When Ru4Pt2NiAl7 in P4mm, no. 99 (at a pressure of 6 GPa) is calculated with LDA, the D(E) averaged from about 0.4 eV below to about 0.4 eV above EF is 0.433 states/eV per atom.

We ran revPBE on Hf3Ti2Ga3 in P63/mcm, no. 193 (remark: doubtful: the average over energy may be far from the value at the Fermi level itself, and can even change the other way) and found that its D(E) averaged from about 0.4 eV below to about 0.4 eV above EF is 0.861 states/eV per atom.

We ran PBEsol on Na2Mn2PAs in P4mm, no. 99 (ferromagnetic (001) sheets with alternating magnetization) and found that its D(E) averaged from about 0.4 eV below to about 0.4 eV above EF is 0.555 states/eV per atom, its maximum local spin moment is 1.615 Bohr magnetons and its energy difference ΔE with respect to the ferromagnetically initialised state is -12.40 meV per Mn atom.

We ran r2SCAN+rVV10 on Hf2WMo3N6 in P3m1, no. 156 (+0.8% [0001] uniaxial strain) and found that its D(E) averaged from about 0.4 eV below to about 0.4 eV above EF is 0.386 states/eV per atom.

When Ti5MoN6 in C2/m, no. 12 (-1.2% [001] uniaxial strain) is calculated with SCAN, the D(E) averaged from about 0.4 eV below to about 0.4 eV above EF is 0.423 states/eV per atom.

We ran vdW-DF2 on TiMo3Se4Te4 in P3m1, no. 156 and found that its D(E) averaged from about 0.4 eV below to about 0.4 eV above EF is 0.300 states/eV per atom.

When NbW2MoSe8 in Pmm2, no. 25 is calculated with rev-vdW-DF2 (remark: doubtful: the average over energy may be far from the value at the Fermi level itself, and can even change the other way), the D(E) averaged from about 0.4 eV below to about 0.4 eV above EF is 0.269 states/eV per atom.

When SnSi5C4Ge2 in P3m1, no. 156 is calculated with PBE, the D(E) averaged from about 0.4 eV below to about 0.4 eV above EF is 0.156 states/eV per atom.

We ran optB88-vdW on W2Ta2S3Se5 in P3m1, no. 156 and found that its D(E) averaged from about 0.4 eV below to about 0.4 eV above EF is 0.365 states/eV per atom.

When W3TaS7Se in P3m1, no. 156 is calculated with LDA, the D(E) averaged from about 0.4 eV below to about 0.4 eV above EF is 0.180 states/eV per atom.

We ran PBEsol on Co2Ge in Pnma and found that its D(E) averaged from about 0.4 eV below to about 0.4 eV above EF is 1.063 states/eV per atom, its spin polarisation in the vicinity of the Fermi level is -16.54 % and its maximum local spin moment is 0.505 Bohr magnetons.

When HfZr2MoB8 in Pmmm, no. 47 is calculated with r²SCAN, the D(E) averaged from about 0.4 eV below to about 0.4 eV above EF is 0.234 states/eV per atom.

When Bi8Se3Te in P3m1, no. 156 is calculated with LDA, the D(E) averaged from about 0.4 eV below to about 0.4 eV above EF is 0.493 states/eV per atom.

When TiNb3O8 in Immm, no. 71 (-3% (001) biaxial strain) is calculated with r2SCAN+rVV10, the D(E) averaged from about 0.4 eV below to about 0.4 eV above EF is 0.270 states/eV per atom.

When Hf2NbTiO8 in P-42m, no. 111 is calculated with LDA (remark: doubtful), the D(E) averaged from about 0.4 eV below to about 0.4 eV above EF is 0.370 states/eV per atom.

When W3N8 in Cmmm, no. 65 is calculated with PBE, the D(E) averaged from about 0.4 eV below to about 0.4 eV above EF is 0.781 states/eV per atom.

We ran PBEsol on Zr4Al3C6 in P63/mmc, no. 194 (+1.2% shear deformation between [0001] and [11-20]) and found that its D(E) averaged from about 0.4 eV below to about 0.4 eV above EF is 0.097 states/eV per atom, its energy difference ΔE with respect to the unstrained lattice is 0.968 meV/atom and its shearing stress is 2.134 GPa.

When Pd3Ni4 in R3m, no. 160 (ferromagnetic (11-20) sheets with alternating magnetization) is calculated with PBEsol (remark: doubtful), the D(E) averaged from about 0.4 eV below to about 0.4 eV above EF is 1.855 states/eV per atom.

We ran PW91 on HfZrNb2O8 in Pmm2, no. 25 (+1% biaxial strain parallel to (001), zero out-of-plane strain) (remark: doubtful: the average over energy may be far from the value at the Fermi level itself, and can even change the other way) and found that its D(E) averaged from about 0.4 eV below to about 0.4 eV above EF is 0.501 states/eV per atom.

We ran PBEsol on WNbGe2Si2 in Amm2, no. 38 and found that its D(E) averaged from about 0.4 eV below to about 0.4 eV above EF is 0.297 states/eV per atom.

When maslovite (PtBiTe) is calculated with PBE, the D(E) averaged from about 0.4 eV below to about 0.4 eV above EF is 0.462 states/eV per atom.

We ran WC on Cu8ZnCdO10 in R-3m and found that its D(E) averaged from about 0.4 eV below to about 0.4 eV above EF is 0.700 states/eV per atom.

When orthorhombic tungsten ditelluride (+1% [010] uniaxial strain) is calculated with vdW-DF-C09, the D(E) averaged from about 0.4 eV below to about 0.4 eV above EF is 0.287 states/eV per atom.

When CoNi3Si8 in Cmmm, no. 65 (+1% (001) biaxial strain) is calculated with PBE, the D(E) averaged from about 0.4 eV below to about 0.4 eV above EF is 0.232 states/eV per atom, the energy difference ΔE with respect to the unstrained lattice is 2.275 meV/atom and the mean biaxial stress (tension positive) is 2.849 GPa.

When WNb2ReS8 in Pmm2, no. 25 (-1% (001) biaxial strain) is calculated with r2SCAN+D3(BJ), the D(E) averaged from about 0.4 eV below to about 0.4 eV above EF is 0.250 states/eV per atom, the energy difference ΔE with respect to the unstrained lattice is 1.959 meV/atom and the mean biaxial stress (tension positive) is -1.530 GPa.

We ran r²SCAN on ZrTi3Si4 in P21/m, no. 11 (+1.5% [010] uniaxial strain) (remark: doubtful: the average over energy may be far from the value at the Fermi level itself, and can even change the other way) and found that its D(E) averaged from about 0.4 eV below to about 0.4 eV above EF is 0.360 states/eV per atom.

We ran r²SCAN on NaSn5 in P-421m, no. 113 and found that its D(E) averaged from about 0.4 eV below to about 0.4 eV above EF is 0.211 states/eV per atom.

We ran PBEsol on FePtNi2 in Pmm2, no. 25 (+1.5% axial strain along [100] at fixed cross-section) and found that its D(E) averaged from about 0.4 eV below to about 0.4 eV above EF is 0.949 states/eV per atom, its spin polarisation in the vicinity of the Fermi level is -53.54 %, its maximum local spin moment is 3.054 Bohr magnetons, its energy difference ΔE with respect to the unstrained lattice is 2.498 meV/atom and its stress along the uniaxial loading direction (positive for tension) is 4.787 GPa.

We ran BLYP on Ru2Co2NiSi10 in Cm, no. 8 (+3% biaxial strain parallel to (001), zero out-of-plane strain) and found that its D(E) averaged from about 0.4 eV below to about 0.4 eV above EF is 0.415 states/eV per atom.

We ran PBE on Cs2YTa2O8 in P4/mmm, no. 123 (remark: doubtful) and found that its D(E) averaged from about 0.4 eV below to about 0.4 eV above EF is 0.381 states/eV per atom.

We ran PBEsol on CoNi4Si10 in R-3m (at 9 GPa) and found that its D(E) averaged from about 0.4 eV below to about 0.4 eV above EF is 0.204 states/eV per atom.

When BaZrNi10 in P6/mmm, no. 191 is calculated with PBE, the D(E) averaged from about 0.4 eV below to about 0.4 eV above EF is 1.185 states/eV per atom, the spin polarisation in the vicinity of the Fermi level is -32.45 % and the maximum local spin moment is 0.366 Bohr magnetons.